Simulation summary

TiN(111), with a full layer of O in the places of the next N, band of the antisymmetric Ti-O stretch of O bonded to three Ti (22 modes per cell), 0.9 nm² surface cell; r2SCAN+rVV10 (remark: such values missed their lab check in r2SCAN+rVV10; an idealized termination; less sure, as it couples to atoms that were held); lowest harmonic normal-mode frequency within the band: 371 1/cm; harmonic wavenumber of the highest mode in the band: 461 1/cm
the gas-phase dissociation Bi(SiH3)2⁺ → Bi(SiH3) + SiH3⁺; ωB97M-V//ωB97X-D3(BJ) (remark: not checked against measurements); reaction energy for dissociation at 0 K: 2.56 eV
gaseous Ru(CO)4(NMe3)⁺, doublet, cation of: tetracarbonyl(trimethylamine)ruthenium; ωB97X-D3(BJ); θ_max(C–Ru–N): 170 degrees
gas-phase reaction MoO2Br2 + Si(NH2)4 → MoO(OSi(NH2)3)(NH2)Br2, second reactant: a molecular model of an amino group; surface modeled: silicon nitride; ωB97X-D3(BJ); Hirshfeld charge of Mo in the first reactant: 0.83 e; internuclear distance of the reacting Si–N bond in the second reactant: 1.72 Å; Mayer bond order of the reacting Si-N bond in the second reactant: 1.18; Hirshfeld partial charge on the Si atom of the second reactant: 0.46 e
MnP-type WP [Pnma], r2SCAN structure, axes b < a < c; r2SCAN + Boltzmann transport with a constant mean free path (remark: this method missed its lab check; so anisotropic that a polycrystal's value can lie far from the mean); Hall carrier concentration nH at 295 K (from the magnitude of the mean RH): 2.86 ×10²² cm⁻³; Hall mobility μH at 295 K per nanometer of mean free path: 1.27 cm²/Vs
gas-phase reaction CH3NHCCH → CH3NCCH + H; optB88-vdW//PBE0-D3(BJ) (remark: not checked against measurements); 298 K enthalpy of reaction: 324.3 kJ/mol
(101) face of alpha-cristobalite SiO2 carrying 4.9 hydroxyls per square nanometre as single silanols, Hf atom (in BCl3HHfO2; bonded to 2 O and 3 Cl, and to O of the surface) of the adsorbed product of the step B-O-H* + HfCl4 → B-O-HfCl3* + HCl (earlier: BCl3 binds at O-H and loses Cl as HCl, then H2O replaces the grafted group's Cl with OH, releasing HCl (twice)), coverage 0.61 × 10¹⁴ cm⁻²; PBEsol ΔSCF on r2SCAN+rVV10 geometries (remark: its lab check passed, but had no case like this; its calibration, in a metal, may not carry over; the product may have lower forms; less sure for a transition metal in a compound); Hf 4f7/2 BE (vs. E_vac of the adsorbate-free surface, one-point calibration to experiment): 22.55 eV
dissociation of adsorbed cyclo[C(C(CH2)2)CH(O)CHC(C)CHCH] into cyclo[C(C(CH)(CH2))CH(O)CHC(C)CHCH]* and H* on Ru(0001); r2SCAN+rVV10//rev-vdW-DF2 (remark: the same calculation in rev-vdW-DF2 missed its lab check); forward activation barrier from the adsorbed reactant: 0.97 eV
NiSi2 [Fm-3m], free-standing (111) nanofilm (thickness 0.62 nm), 6 atomic layers, Si termination top and bottom, bulk-truncated d12(Si–Ni) = 0.78 Å, ordered F adatoms (8 nm⁻²) on the top face only; RPBE on rescaled r2SCAN geometries (remark: this method missed its lab check on elements' work functions); electron work function W, mean of the top and bottom sides: 5.88 eV
amorphous Al2O3 bearing 7.2 OH groups per square nanometer, Cl atom (bonded to 3 F) of intact adsorbed ClF3, coverage 0.90 × 10¹⁴ cm⁻²; PBEsol ΔSCF on r2SCAN+rVV10 geometries (remark: not checked against measurements; one small patch, and a learned potential made the glass; the surface is metastable, as it has a lower form; at best metastable, as a reacted form is lower; less sure, as electrons probably drifted into a level that the hole pulls down; functionals disagree widely); shift in Cl 2p3/2 core ionisation energy relative to chlorine attached to 3 F in ClF3 gas: -3.47 eV
3R-MoS2 [R3m], Fe_{Mo}, optimal growth conditions for doping, Fe at -0.44 eV and Mo at -1.71 eV on a chemical-potential scale where the pure elements are 0; r2SCAN+rVV10 with HSE06 band edges (remark: not checked against measurements); defect formation energy at the valence band maximum (q = +1): 2.07 eV; defect formation energy at the valence band maximum (q = 0): 2.29 eV; defect formation energy at the valence band maximum (q = -1): 2.96 eV; defect formation energy at the valence band maximum (q = -2): 4.11 eV; formation energy with the Fermi level at midgap: 2.24 eV
gas-phase reaction TiCl4 + HF → TiFCl3 + HCl; r2SCAN-D4//PBE0-D3(BJ) (remark: not checked against measurements); molar enthalpy of reaction, Δ_rH_m, at 298 K: -26.6 kJ/mol
low-density non-crystalline InGaZnO4 (mass density 4.75 g/cm³), O atom (bonded to 2 In and 1 Ga; 2.91 Å from the defect) at interstitial H (charge +1; as a hydroxyl; nearest metals In at 2.6 Å, In at 2.6 Å, Ga at 2.8 Å, Zn at 3.4 Å and In at 3.5 Å); HSE06 on r2SCAN geometries (remark: such values missed their lab check; a learned potential made the glass); nuclear quadrupole coupling constant C_Q of ¹⁷O: 5.46 MHz
the Σ43 (335)[1-10] symmetric tilt grain boundary in CsCl-type RhAl; PBEsol (remark: not checked against measurements); EGB: 1.420 J/m2
the gas-phase dissociation PbCl → Pb + Cl; CCSD(T)//ωB97X-D3(BJ) (remark: not checked against measurements; an atom's spin-orbit lowering may be too small); D_0: 3.23 eV
gas-phase ion-pair formation e⁻ + SnH2(OMe)2 → SnH2(OMe)⁻ + OCH3⁺ (rearranged) + e⁻; CCSD(T)//ωB97X-D3(BJ) (remark: not checked against measurements); thermochemical threshold Eth(0 K): 8.39 eV
Ag [Fm-3m], free-standing (100) nanofilm (thickness 0.62 nm), decomposed using atomic-sphere projections, conduction along [011] at 300 K, film of 3 atomic planes; r2SCAN; relative contribution of atomic layer 1 from the top to the ballistic conductance: 33.1 %; relative contribution of atomic layer 2 from the top to the ballistic conductance: 33.8 %
a regular Si-O bond near the interface of SiO2 on the polar faces of GaN, 1.3 Å into the amorphous SiO2 from interface 1, the Ga face, (0001), of GaN against SiO2, total charge 0, reaction: among the atoms of Si-O + H2, a step that breaks Ga-O and H-H and forms Ga-H and O-H; RPBE + transition-state theory with a kT/h prefactor (remark: one path at one site in one model; a more direct path may be much lower; not checked against measurements); log10 of the ZPE-corrected forward rate constant in s⁻¹ at 125 °C: -18.8; log10 of the ZPE-corrected forward rate constant in s⁻¹ at 400 °C: -5.6; decadic logarithm of the ZPVE-corrected rate constant of the reverse reaction in s⁻¹ at 125 °C: -15.3; decadic logarithm of the ZPVE-corrected rate constant of the reverse reaction in s⁻¹ at 400 °C: -3.5
amorphous indium gallium zinc oxide with an atomic ratio of In:Ga:Zn = 5:1:6, In atom (bonded to 5 O at 2.10 to 2.24 Å), defect-free, melt-quenched sample 1; r2SCAN (remark: such values missed their lab check, which had only other elements; a learned potential made the glass); ¹¹⁵In nuclear quadrupole coupling constant (C_Q): 322 MHz; EFG asymmetry parameter η: 0.47
the aqueous reaction Si(OH)2(OSiH3)(CH2CH2CH3) + HF → SiF(OH)2(CH2CH2CH3) + SiH3(OH), undissociated molecules at 1 mol/L in pure water, no explicit solvent; ωB97M-V/C-PCM//B3LYP-D4 (remark: checked against only a few measurements); reaction Gibbs energy ΔrG at 25 °C: -29.7 kJ/mol
Si–Br bond scission via acid hydrolysis with H3O⁺(aq) in the post-halogen-etch silicon model cluster Si(SiH3)3–Br, 3 added explicit waters, c(etchant) = 1 mol/L, along the associative path; ωB97M-V/C-PCM//B3LYP-D4 (remark: this method missed its lab check; no saddle was found, so a constrained structure stands in for it; probably too high, as the hydronium must stay beside the bond); Gibbs energy of activation Δ‡G for TS1 measured from the isolated reactants (formation of the Si-O bond, 25 °C): 74.5 kJ/mol; relative Gibbs energy of TS2 (Si-Br cleavage and H transfer, 25 °C, separated reactants = 0): 95.9 kJ/mol
amorphous In-Ga-O with In:Ga = 1:1, O atom (of a hydroxyl; neighbours Ga at 1.89 Å (which has 4 O), In at 2.28 Å (6 O); H at 0.971 Å; 0.97 Å from the defect) at an O vacancy holding two H (charge +2; as one H on metal and a hydroxyl; the missing O was bonded to 1 In and 2 Ga; nearest metals Ga at 1.8 Å, Ga at 1.9 Å, In at 2.4 Å, Ga at 3.4 Å and In at 3.8 Å); r2SCAN (remark: such values missed their lab check; a learned potential made the glass); nuclear quadrupole coupling constant C_Q of ¹⁷O: -7.35 MHz; EFG asymmetry parameter η: 0.74
reaction Mo((CH3)3CN)2(N(CH3)2)(NH)* → Mo((CH3)3CN)2(HN(CH3)2)N* on Mo/N-terminated β-Mo2N(001); optB88-vdW//rev-vdW-DF2 (remark: the same calculation in rev-vdW-DF2 missed its lab check; the program warned about an electronic state; a much lower path may exist); forward activation barrier from the adsorbed reactant: 2.13 eV
bare Rh(111) slab, O atom (bonded to O, and to Rh of the surface) of intact adsorbed O2, coverage 1.01 × 10¹⁴ cm⁻²; r2SCAN ΔSCF on r2SCAN+rVV10 geometries (remark: not checked against measurements); O 1s binding energy shift relative to O bonded to 2 H in gas-phase H2O, with the work function of the adsorbate-free surface added: -4.34 eV; O 1s binding-energy shift excluding final-state relaxation, with the pre-adsorption surface work function added (reference: O bonded to 2 H in gas-phase H2O): 2.07 eV; O 1s binding-energy shift due to final-state effects, relative to oxygen bonded to 2 hydrogen atoms in gaseous H2O, after adding the work function of the surface without adsorbates: -6.41 eV
bare Al(111), C atom (in C2H6N; bonded to 3 H and N; one of 2 alike) of the adsorbed product of the step SiMe3* → SiMe2* + Me* (earlier: SiMe3(NMe2) dissociates at its bond to NMe2), coverage 0.91 per nm²; PBEsol ΔSCF on r2SCAN+rVV10 geometries (remark: its lab check passed, but had no case like this; the product may have lower forms); C 1s BE (vs. EF, one-point calibration to experiment): 285.74 eV
bare RuAl(110), C atom (bonded to 3 H and Si; one of 3 alike) of intact adsorbed SiMe3Cl, coverage 1.00 per nm²; r2SCAN+rVV10 (remark: at best metastable, as a reacted form is lower); length of the C–H bond: 1.09 Å; length of the C–Si bond: 1.86 Å; height above the topmost non-hydrogen atom of the adsorbate-free surface: 5.5 Å
wet-etch step in which aqueous NH2OH, reacting through its O, breaks the Ti-O bond of Ti(OH)3-OTi(OH)3 (cluster model for TiO2), reactants plus 3 explicit H2O, etchant conc. 1 M, direct non-adduct route; PBE0-D3(BJ)/SMD//B3LYP-D4 (remark: this method missed its lab check; the change with temperature is unreliable; rough, as its top isn't a saddle; a lower path may exist; the metal has fewer neighbors than in many solids, so may react far more easily than its film; the metal may hold too few waters; ωB97M-V's barriers on metals are below measured ones; forms with a further bridge, which can be much lower, were left out); log10 of the per-bond transition state theory rate in s⁻¹ at 80 °C in 1 M etchant: 6.8
polar orthorhombic ZrO2 with Ti substituting for 6.25% of the cations, +1% biaxially strained (001) film, disorder represented by a single Zr30Ti2O64 SQS, concerted polarization flip via Pbcm as the oxygens pass between cations from one side of their plane to the other; HSE06 on r2SCAN+rVV10 geometries; computed band gap (at the transition state): 4.66 eV
H/Si(110) (H-capped everywhere but the reacting site), band of the Si-H stretch of SiH bonded to two Cl and Si (one mode per cell) at the reacting site after the step SiHCl3(g) → SiHCl2* + Cl* (at two bonded surface atoms (bare Si and bare Si)), 1.3 nm² surface cell; r2SCAN+rVV10 (remark: the product may have lower forms); harmonic normal-mode frequency: 2257 1/cm; Morse estimate of the anharmonic vibrational wave number: 2178 1/cm; harmonic frequency ω of the deuterated analog (D for H): 1624 1/cm
zinc-blende InAs [F-43m], H_{As}, optimal growth conditions for doping, H at -0.71 eV and As at -0.72 eV on a chemical-potential scale where the pure elements are 0; r2SCAN+rVV10 with HSE06 band edges (remark: a lower state may be missing; not checked against measurements); defect formation energy at the valence band maximum (q = +2): 2.01 eV; formation energy with the Fermi level at midgap: 2.44 eV
HfCl4 adsorbed on fluorinated rutile TiO2(110), with 5.2 terminal F and 5.2 bridging F per nm², coverage 0.87 per nm², intact; RPBE-D3//r2SCAN+rVV10 (remark: not checked against measurements; depends on the slab's thickness; the surface is metastable, as it has a lower form); E_ads (negative for stable adsorption): -0.17 eV
amorphous In-Ga oxide (In:Ga = 1:2), Ga atom (bonded to 4 O; to 5 O without the defect; 2.75 Å from the defect) at interstitial H (charge -1; as H on metal; nearest metals In at 1.9 Å, In at 1.9 Å, Ga at 2.7 Å, Ga at 2.8 Å and Ga at 3.3 Å); LAK on r2SCAN geometries (remark: such values missed their lab check; a learned potential made the glass; usually not the lowest form at this charge); C_Q(⁷¹Ga): -21.2 MHz